Simulation summary

tetragonal NbCrCN in P4/mmm, no. 123, +2.4% biaxial strain in the (001) plane, other dimensions held
functional: PBEsol
magnetic moment: 0.0 μB per atom